Relaxed structures from a DFT study of As on Al's site at the As core of the 90° Shockley partial in AlAs (F-43m)

They can include metastable forms and reference structures, such as a clean host or a free molecule. Learned potentials proposed many of the starting structures, and made any amorphous part.

The defect in the dipole's cell (Al287As289, charge -3, net moment 1 μB), relaxed in r2SCAN:
576
Lattice="19.6482 -19.728 0.0167 22.0094 19.728 -0.0284 0 0 16.0645" pbc="T T T"
As 20.448 -16.858 0.027
Al 22.742 -16.031 0.024
As 22.639 -13.569 0.012
As 15.708 -13.537 0.014
Al 18.026 -12.726 0.014
As 17.984 -10.261 0.009
As 11.004 -10.246 0.014
Al 20.303 -9.447 0.006
As 20.328 -6.987 0.005
Al 22.648 -6.162 0.001
Al 29.477 -6.231 0.019
Al 8.603 -6.137 0.016
As 29.449 -3.794 0.036
As 8.51 -3.678 0.022
As 22.768 -3.71 -0.003
As 36.238 -3.718 0.01
Al 3.811 -2.878 0.02
Al 18.194 -2.862 0.001
Al 31.694 -2.905 0.03
As 38.264 -0.408 -0.003
Al 1.135 0.413 0.047
Al 7.932 0.398 0.045
As 35.525 2.891 -0.008
Al 30.804 3.634 0.002
Al 37.837 3.723 -0.009
Al 16.691 3.775 -0.01
As 30.722 6.119 -0.005
As 16.753 6.219 -0.012
As 23.649 6.158 -0.012
Al 25.995 6.94 -0.003
Al 19.051 7.022 -0.012
Al 33.04 6.995 -0.009
As 12.149 9.441 -0.016
As 26.009 9.415 -0.005
As 19.057 9.475 -0.01
Al 14.45 10.248 -0.011
Al 28.335 10.248 -0.005
Al 21.364 10.286 -0.011
As 14.416 12.687 -0.003
As 21.314 12.744 -0.009
As 28.297 12.721 -0.01
Al 16.691 13.556 -0.009
Al 23.625 13.556 -0.01
As 23.511 16.015 -0.009
Al 18.862 16.857 -0.012
As 31.427 -0.453 0.083
As 3.466 -0.427 0.092
Al 13.966 0.624 0.25
Al 11.647 0.61 1.363
Al 24.399 0.373 1.805
As 12.245 -3.579 1.861
As 10.974 2.938 1.922
Al 27.129 3.551 1.933
As 16.995 -16.836 2.037
Al 19.301 -16.019 2.036
As 19.186 -13.558 2.024
As 26.074 -13.525 1.993
Al 14.536 -12.713 2.028
Al 21.493 -12.741 2.019
As 21.447 -10.283 2.014
As 28.338 -10.267 1.994
As 14.498 -10.239 2.015
Al 23.752 -9.456 2.012
Al 30.648 -9.482 2.004
Al 9.829 -9.414 2.029
Al 16.829 -9.426 2.02
As 16.853 -6.96 2.022
As 23.763 -7.007 2.01
As 30.624 -7.047 2.016
As 9.833 -6.917 2.022
Al 26.072 -6.2 2.009
Al 32.912 -6.219 2.008
Al 12.181 -6.064 1.954
Al 19.189 -6.149 2.014
As 26.119 -3.758 1.997
As 32.853 -3.782 1.999
As 5.028 -3.688 2.036
As 19.314 -3.689 2.019
Al 21.658 -2.857 1.995
Al 35.093 -2.876 2.017
Al 14.686 -2.814 1.986
As 22.009 -0.411 1.982
As 34.889 -0.414 2.006
Al 17.528 0.419 2.026
Al 32.55 0.37 2.033
Al 39.344 0.434 2.017
As 24.729 2.833 1.959
As 32.029 2.815 2.011
As 4.239 2.865 2.012
As 17.771 2.882 1.998
Al 20.08 3.712 1.995
Al 34.339 3.701 2.017
Al 6.498 3.755 1.969
Al 13.24 3.803 1.966
As 27.18 6.058 1.983
As 13.301 6.238 1.995
As 20.179 6.176 1.997
As 34.227 6.173 2.002
Al 29.518 6.913 2.004
Al 8.722 7.022 1.957
Al 15.605 7.012 1.997
Al 22.497 6.991 1.993
As 29.522 9.412 2.001
As 15.604 9.455 1.998
As 22.52 9.456 1.998
Al 17.897 10.285 1.998
Al 24.845 10.266 1.998
As 17.846 12.738 2
As 24.806 12.735 2.001
Al 20.141 13.562 1.998
Al 27.127 13.573 2.002
As 20.022 16.018 1.999
Al 22.313 16.845 1.997
As 22.015 19.303 2.009
Al 28.409 -2.946 2.09
Al 7.35 -2.802 2.066
As 15.256 -0.419 2.061
Al 4.656 0.417 2.076
As 7.034 -0.351 2.19
As 28.946 -0.546 2.289
As 11.787 -0.391 3.675
Al 11.189 -2.763 3.93
As 25.286 -0.427 3.932
As 20.454 -16.856 4.046
Al 22.752 -16.03 4.04
As 22.64 -13.57 4.028
As 15.71 -13.547 4.036
Al 18.026 -12.731 4.034
Al 24.936 -12.74 4.018
As 10.989 -10.286 4.031
As 17.986 -10.268 4.025
As 24.889 -10.289 4.017
Al 20.304 -9.451 4.022
Al 27.191 -9.479 4.009
Al 13.313 -9.405 4.017
As 20.33 -6.991 4.019
As 27.183 -7.042 4.016
As 13.326 -6.912 3.995
Al 29.491 -6.274 4.04
Al 22.646 -6.162 4.017
Al 15.684 -6.12 4.027
Al 8.675 -6.023 4.034
As 15.782 -3.653 4.036
As 22.755 -3.705 4.014
As 36.237 -3.717 4.027
As 8.706 -3.504 4.043
Al 31.747 -2.984 4.02
Al 3.784 -2.885 4.034
Al 25.085 -2.904 4.015
Al 18.165 -2.847 4.019
As 31.54 -0.57 3.982
As 3.448 -0.43 4.035
As 38.264 -0.407 4.035
Al 1.122 0.413 4.037
Al 14.082 0.396 4.035
Al 20.897 0.423 4.005
Al 35.932 0.426 4.04
As 28.246 2.765 4.003
As 14.329 2.87 3.959
As 21.22 2.876 3.996
As 35.524 2.881 4.033
As 7.574 3.009 4.002
Al 30.758 3.49 4.023
Al 16.627 3.702 3.997
Al 23.569 3.682 3.967
Al 37.835 3.715 4.025
Al 9.873 3.786 3.953
As 30.671 6.019 4.011
As 9.866 6.23 3.956
As 16.722 6.163 4.003
As 23.662 6.153 3.989
Al 26.006 6.945 3.978
Al 33.004 6.942 4.01
Al 12.162 7.027 3.996
Al 19.026 6.992 4.003
As 26.031 9.431 3.994
As 12.15 9.459 3.998
As 19.041 9.453 4.007
Al 14.452 10.261 4.001
Al 21.35 10.273 4.005
Al 28.36 10.286 4.001
As 14.413 12.699 3.998
As 21.3 12.733 4.008
As 28.357 12.78 4.002
Al 23.611 13.548 4.006
Al 16.691 13.559 4.009
As 23.489 16.007 4.008
Al 18.861 16.858 4.011
As 29.492 -3.861 4.066
As 18.553 -0.403 4.072
As 27.716 0.271 4.199
Al 8.052 0.609 4.281
Al 10.371 0.604 5.389
As 10.991 2.937 5.938
As 19.183 -13.561 6.045
As 26.069 -13.533 6.039
Al 14.515 -12.732 6.038
Al 21.492 -12.74 6.038
As 14.487 -10.257 6.021
As 21.45 -10.278 6.031
As 28.336 -10.285 6.012
Al 30.648 -9.504 6.027
Al 9.826 -9.423 6.036
Al 16.819 -9.443 6.03
Al 23.757 -9.443 6.021
As 30.63 -7.082 6.039
As 16.851 -6.979 6.022
As 23.779 -6.986 6.023
As 9.831 -6.925 6.037
Al 32.919 -6.255 6.032
Al 19.185 -6.161 6.024
Al 26.093 -6.164 6.019
Al 12.176 -6.068 6.023
As 32.865 -3.831 6.025
As 5.003 -3.719 6.03
As 19.306 -3.703 6.019
As 26.203 -3.702 6.027
As 12.235 -3.578 6.024
Al 21.644 -2.872 6.019
Al 35.089 -2.892 6.042
Al 7.313 -2.821 6.034
As 21.98 -0.423 6.014
As 34.855 -0.434 6.044
Al 32.509 0.339 5.999
Al 24.295 0.428 5.999
As 4.227 2.865 6.037
As 17.748 2.876 6.01
As 24.683 2.869 5.999
Al 27.056 3.642 6.018
Al 6.496 3.747 6.035
Al 13.277 3.736 5.977
Al 20.071 3.698 6.001
Al 34.297 3.668 6.044
As 27.152 6.118 5.997
As 34.203 6.145 6.022
As 13.297 6.187 5.991
As 20.175 6.164 6.008
Al 29.504 6.917 6.007
Al 8.721 7.004 5.976
Al 15.594 7.003 6.009
Al 22.497 6.976 5.999
As 22.517 9.441 6.007
As 29.517 9.415 6.008
As 15.595 9.453 6.013
Al 24.841 10.25 6.002
Al 17.892 10.282 6.015
As 17.84 12.737 6.02
As 24.796 12.716 6.007
Al 20.137 13.563 6.019
Al 27.115 13.551 6.005
As 20.02 16.02 6.024
Al 22.313 16.847 6.023
As 22.039 19.31 6.038
As 16.99 -16.845 6.067
Al 19.297 -16.025 6.057
Al 28.542 -2.913 6.11
Al 14.646 -2.791 6.063
As 6.755 -0.42 6.109
Al 4.482 0.402 6.078
Al 17.362 0.428 6.066
Al 39.338 0.422 6.063
As 31.973 2.778 6.059
As 14.977 -0.344 6.184
As 29.27 -0.537 6.314
As 10.225 -0.409 7.685
Al 10.827 -2.791 7.939
As 31.365 -0.686 7.862
As 22.636 -13.573 8.046
Al 24.921 -12.716 8.033
As 10.983 -10.287 8.049
As 17.973 -10.274 8.042
As 24.877 -10.275 8.031
Al 20.295 -9.453 8.038
Al 27.184 -9.489 8.018
Al 13.315 -9.44 8.033
As 27.168 -7.055 8.026
As 13.352 -6.962 8.009
As 20.321 -6.992 8.036
Al 15.7 -6.151 8.033
Al 22.641 -6.165 8.031
Al 8.602 -6.137 8.047
As 15.828 -3.692 8.028
As 22.751 -3.706 8.03
Al 31.745 -3.075 8.05
Al 18.186 -2.867 8.032
Al 25.074 -2.876 8.016
As 18.554 -0.423 8.022
As 25.394 -0.426 7.987
Al 27.751 0.343 7.994
Al 20.874 0.424 8.015
As 28.213 2.801 8.012
As 7.639 2.871 8.015
As 21.197 2.877 8.019
As 14.414 3.022 8.012
Al 30.636 3.55 8.028
Al 23.538 3.697 8.017
Al 37.796 3.694 8.044
Al 9.891 3.767 7.951
Al 16.697 3.775 8.023
As 30.659 6.058 8.02
As 9.861 6.208 7.979
As 16.754 6.221 8.022
As 23.644 6.159 8.016
Al 32.99 6.939 8.029
Al 12.167 6.989 8.002
Al 19.055 7.018 8.021
Al 25.985 6.955 8.014
As 12.155 9.422 8.009
As 26.004 9.425 8.016
As 19.057 9.472 8.023
Al 28.334 10.246 8.018
Al 14.447 10.253 8.026
Al 21.366 10.279 8.021
As 14.405 12.695 8.039
As 21.312 12.737 8.024
As 28.296 12.719 8.017
Al 23.624 13.548 8.022
Al 16.682 13.558 8.031
As 23.509 16.008 8.025
Al 18.843 16.857 8.032
As 20.453 -16.863 8.065
Al 22.743 -16.034 8.058
As 15.684 -13.563 8.051
Al 18.006 -12.74 8.05
Al 29.483 -6.331 8.057
As 29.495 -3.929 8.089
As 8.51 -3.679 8.053
As 36.221 -3.722 8.061
Al 3.809 -2.881 8.053
As 3.465 -0.431 8.128
As 38.194 -0.417 8.058
Al 1.134 0.407 8.089
Al 7.935 0.395 8.075
As 35.485 2.828 8.051
Al 35.805 0.348 8.159
Al 13.973 0.625 8.282
Al 11.651 0.61 9.393
As 12.246 -3.58 9.893
As 26.073 -13.534 10.024
As 14.469 -10.287 10.047
As 21.442 -10.285 10.045
As 28.335 -10.285 10.023
Al 23.748 -9.456 10.043
Al 30.657 -9.534 10.039
As 30.64 -7.117 10.047
As 23.76 -7.004 10.04
Al 19.175 -6.162 10.046
Al 26.071 -6.197 10.033
Al 12.18 -6.066 9.985
As 26.138 -3.745 10.028
Al 28.447 -2.953 10.048
Al 21.64 -2.864 10.039
Al 14.687 -2.814 10.019
As 28.666 -0.494 10.037
As 21.954 -0.412 10.037
Al 24.297 0.422 10.01
As 4.242 2.859 10.043
As 10.977 2.937 9.954
As 17.776 2.88 10.033
As 24.688 2.869 10.026
Al 34.207 3.54 10.043
Al 6.5 3.748 10
Al 20.086 3.709 10.042
Al 27.065 3.664 10.022
Al 13.243 3.803 9.999
As 27.147 6.136 10.03
As 34.151 6.058 10.033
As 13.301 6.237 10.031
As 20.184 6.172 10.032
Al 29.501 6.927 10.034
Al 8.72 7.008 9.988
Al 15.604 7.015 10.031
Al 22.505 6.984 10.036
As 22.523 9.449 10.032
As 29.518 9.422 10.029
As 15.6 9.46 10.036
Al 17.896 10.284 10.033
Al 24.847 10.26 10.034
As 17.841 12.736 10.037
As 24.808 12.729 10.033
Al 20.137 13.558 10.032
Al 27.129 13.569 10.032
As 20.017 16.012 10.034
Al 22.308 16.839 10.03
As 22.002 19.295 10.043
As 16.994 -16.853 10.067
Al 19.295 -16.025 10.067
As 19.18 -13.564 10.054
Al 14.474 -12.777 10.057
Al 21.487 -12.744 10.051
Al 16.804 -9.454 10.051
Al 9.826 -9.415 10.057
As 16.839 -6.982 10.053
As 9.833 -6.917 10.052
Al 32.904 -6.227 10.068
As 32.86 -3.787 10.097
As 5.03 -3.691 10.066
As 19.299 -3.699 10.05
Al 7.352 -2.804 10.096
Al 35.09 -2.815 10.066
As 15.262 -0.419 10.095
As 34.522 -0.448 10.071
Al 31.033 0.291 10.103
Al 4.662 0.413 10.106
Al 17.536 0.418 10.066
Al 39.319 0.41 10.053
As 31.779 2.695 10.051
As 7.039 -0.353 10.221
As 11.789 -0.39 11.706
Al 24.933 -12.749 12.047
As 24.88 -10.301 12.045
Al 27.182 -9.5 12.034
Al 13.311 -9.407 12.045
As 27.163 -7.068 12.039
As 20.322 -6.997 12.049
As 13.326 -6.914 12.025
Al 29.479 -6.347 12.039
Al 22.637 -6.164 12.046
As 29.462 -3.944 12.027
As 22.745 -3.708 12.045
Al 25.067 -2.887 12.035
Al 11.191 -2.762 11.961
As 25.323 -0.431 12.047
Al 27.624 0.401 11.979
Al 35.82 0.357 11.955
As 28.225 2.814 12.035
As 35.496 2.836 12.034
As 14.329 2.871 11.994
As 7.575 3.007 12.035
Al 16.628 3.7 12.031
Al 37.805 3.695 12.031
Al 9.874 3.784 11.986
As 9.866 6.227 11.99
As 16.724 6.162 12.035
As 23.664 6.155 12.045
Al 32.998 6.946 12.035
Al 12.163 7.021 12.037
Al 19.028 6.99 12.038
As 26.031 9.44 12.044
As 12.15 9.452 12.049
As 19.043 9.45 12.039
Al 14.449 10.263 12.044
Al 21.353 10.27 12.039
Al 28.36 10.291 12.037
As 21.303 12.73 12.039
As 28.358 12.784 12.035
Al 23.614 13.544 12.039
Al 16.686 13.562 12.045
As 23.493 16.003 12.037
Al 18.852 16.859 12.042
As 20.459 -16.86 12.07
Al 22.753 -16.033 12.068
As 15.692 -13.564 12.058
As 22.637 -13.576 12.057
Al 18.011 -12.741 12.059
As 10.989 -10.283 12.059
As 17.977 -10.277 12.054
Al 20.296 -9.457 12.052
Al 15.684 -6.123 12.059
Al 8.677 -6.02 12.064
As 15.781 -3.654 12.069
As 36.229 -3.719 12.063
As 8.707 -3.502 12.074
Al 31.689 -3.047 12.119
Al 3.787 -2.888 12.064
Al 18.164 -2.848 12.058
As 3.454 -0.433 12.063
As 18.551 -0.405 12.12
As 38.204 -0.415 12.056
Al 1.131 0.41 12.056
Al 14.084 0.397 12.067
Al 20.897 0.421 12.086
As 21.223 2.876 12.05
Al 30.653 3.569 12.056
Al 23.573 3.683 12.062
As 30.662 6.072 12.052
Al 26.005 6.958 12.056
As 14.407 12.703 12.056
Al 8.054 0.608 12.313
As 31.191 -0.639 12.44
Al 10.372 0.603 13.422
As 28.951 -0.645 13.709
As 28.335 -10.28 14.044
Al 26.066 -6.207 14.046
As 26.114 -3.764 14.047
Al 28.431 -3.042 14.017
Al 39.351 0.426 14.044
As 32.001 2.842 14.041
As 10.989 2.937 13.973
As 17.746 2.876 14.046
Al 13.275 3.736 14.013
Al 20.069 3.699 14.047
Al 34.326 3.698 14.036
As 13.296 6.187 14.032
As 20.174 6.165 14.045
As 34.22 6.171 14.043
Al 8.721 7.008 14.009
Al 15.594 6.998 14.041
Al 22.495 6.982 14.044
As 15.6 9.446 14.045
As 22.517 9.447 14.045
As 29.52 9.431 14.048
Al 17.894 10.281 14.046
Al 24.842 10.254 14.049
As 17.846 12.735 14.049
As 24.798 12.719 14.045
Al 20.142 13.563 14.047
Al 27.117 13.552 14.039
As 20.028 16.02 14.046
Al 22.32 16.849 14.048
As 16.991 -16.843 14.072
Al 19.298 -16.025 14.076
As 19.181 -13.563 14.069
As 26.07 -13.531 14.07
Al 14.529 -12.718 14.063
Al 21.489 -12.746 14.066
As 21.442 -10.286 14.061
As 14.495 -10.245 14.05
Al 23.748 -9.46 14.051
Al 30.642 -9.485 14.068
Al 9.831 -9.412 14.064
Al 16.826 -9.436 14.061
As 30.615 -7.053 14.08
As 16.856 -6.974 14.054
As 23.756 -7.01 14.052
As 9.834 -6.916 14.068
Al 19.189 -6.158 14.058
Al 32.907 -6.233 14.085
Al 12.179 -6.062 14.052
As 32.841 -3.797 14.12
As 5.005 -3.718 14.063
As 19.313 -3.701 14.053
As 12.235 -3.574 14.056
Al 21.652 -2.864 14.063
Al 35.08 -2.885 14.07
Al 7.315 -2.82 14.066
Al 14.647 -2.79 14.095
As 6.756 -0.419 14.141
As 22.023 -0.423 14.074
As 34.831 -0.424 14.054
Al 4.484 0.403 14.107
Al 17.356 0.428 14.106
As 24.731 2.836 14.067
As 4.227 2.866 14.068
Al 27.122 3.605 14.075
Al 6.497 3.749 14.067
As 27.17 6.098 14.068
Al 29.51 6.939 14.059
As 22.048 19.311 14.053
As 14.972 -0.343 14.218
Al 24.387 0.364 14.151
Al 32.516 0.409 14.183
As 10.222 -0.409 15.718
As 13.362 -6.942 16.04
Al 10.826 -2.79 15.972
As 25.72 -0.463 16.005
Al 28.984 0.328 16.036
Al 20.882 0.418 16.048
Al 35.937 0.437 16.049
As 28.453 2.768 16.029
As 7.637 2.874 16.049
As 14.41 3.019 16.046
Al 23.558 3.693 16.043
Al 9.889 3.771 15.985
As 9.859 6.214 16.013
Al 12.162 7.002 16.038
Al 24.925 -12.709 16.065
As 24.885 -10.266 16.063
Al 27.193 -9.47 16.052
Al 13.335 -9.413 16.062
As 27.18 -7.032 16.059
Al 15.71 -6.139 16.064
As 15.834 -3.684 16.06
Al 25.08 -2.815 16.052
As 18.558 -0.419 16.056
As 21.209 2.875 16.053
